formula	method	VB1–VB2 splitting [eV]
β-thorium tetrachloride	r²SCAN+rVV10	0.31